When La₃NiAg₂ (No. 123) is calculated with MACE-MPA-0 (machine-learned potential), the lowest zone-centre optic mode frequency (negative when imaginary) is 28.96 1/cm.

We ran PET-MAD-S 1.6 (machine-learned potential) on LaIrAs (No. 109) (biaxially strained by +2% in the (100) plane) and found that its lowest zone-centre optic mode frequency (negative when imaginary) is 30.84 1/cm.

We ran DFT-HSE06 on Cs₂YbCl₄ (No. 139) (biaxially strained by +0.75% in the (001) plane) and found that its lowest zone-centre optic mode frequency (negative when imaginary) is 29.41 1/cm.

When Pt₇Pd (No. 225) is calculated with DFT-r2SCAN, the lowest zone-centre optic mode frequency (negative when imaginary) is 91.98 1/cm.